Computed values

With HSE06, we obtain for ReSi7O16 (P1) a theoretical smallest direct band-gap energy E$_g$,dir of 2.31 eV.
With r2SCAN, we obtain for the (041) surface of Hf3Pd3Al2 (Cmcm) a γ$_{surf}$ of 1.70 J m⁻².
With HSE06, as a correction to r2SCAN+rVV10, we obtain for an AgCd$_2$GaS$_4$(110) slab (#31) an IP_HSE06 of 6.51 eV and an EA (HSE06) of 4.26 eV.
Calculations on a Ca$_7$Bi$_3$O$_2$(010) slab (#65) with r2SCAN+rVV10 yield a γ$_{surf}$ of 0.30 J m⁻².
Calculations on Nd$_2$AgSe (#63) with r2SCAN+rVV10 yield an E$_{form}$ of -1.19 eV atom⁻¹.
Calculations on fergusonite ErTaO$_4$ (#15) with r2SCAN (remark: 4f moments left out) yield a net spin moment of 0.00 μ_B/atom.
With r2SCANh, we obtain for PbGa$_{24}$Si$_7$C$_8$N$_{24}$ (#8) a bandgap calculated with spin–orbit coupling (SOC) of 3.44 eV, a theoretical density of 5.82 g/cc and a ΔE vs. competing phases of 110 meV atom⁻¹.
With PBEsol, we obtain for NaMg$_{32}$Pt$_{16}$Sn$_{15}$ (#42) a net spin moment of 0.00 μ_B/atom.
With r2SCAN, we obtain for BaSrZrNbO$_6$ (#216) an E$_{surf}$ for the lowest-energy termination of the most easily formed face of 0.53 J m⁻² and an electron work function for the energetically most favorable surface orientation and termination of 1.01 eV.
Calculations on Y4ThN5 (I4/m) with r2SCAN yield a theoretical density of 7.16 g/cc, a ΔE vs. competing phases of 3 meV atom⁻¹, an atomisation energy per atom of 6.55 eV atom⁻¹ and a DOS at the Fermi level of 0.15 per eV per atom.
With HSE06, we obtain for NASICON-type NaTi$_2$(PO$_4$)$_3$ (no spin) a theoretical band gap of 4.32 eV.
With the RPA on parting layers (on PBEsol's orbitals, with r2SCAN+rVV10's spacing and relaxation), we obtain for Pb$_2$HgO$_2$I$_2$ (#12) an exfoliation energy per unit area at the RPA level of 22.5 meV/Å².
Calculations on ScHf$_3$N$_4$ (#65) with r2SCAN yield a bulk modulus K of 264 GPa.
Calculations on Tl2CeAg2Te4 (C2/m) with r2SCAN+rVV10 yield an E$_{form}$ of -0.67 eV atom⁻¹.
Calculations on NbReSi (#46) with r2SCAN yield a theoretical density of 11.36 g/cc, a ΔE vs. competing phases of -74 meV atom⁻¹, an atomisation energy per atom of 6.79 eV atom⁻¹ and a DOS at the Fermi level of 0.43 per eV per atom.
Calculations on In$_2$BiAs (#122) with HSE06+D3 (remark: without spin-orbit coupling) yield a theoretical band gap of 0.00 eV.